First-principles data

Lu₃AlO₆ [Cmc2₁] was studied in DFT (r2SCAN), where its rms displacement at 298 K (O, a) equals 0.076 Å, its rms displacement at 298 K (O, b) equals 0.073 Å and its rms displacement at 298 K (O, c) equals 0.071 Å.
Within r²SCAN+rVV10 and r²SCAN, Ag₂CuVTe₄ [P-42m] is found to have a strongest Raman line of 153 cm-1, a strongest Raman line percent of area of 50, a strongest Raman line efficiency of 13000 ×10⁻⁹ per cm per sr, a total Raman efficiency of 27000 ×10⁻⁹ per cm per sr and a mean electronic permittivity of 9.07.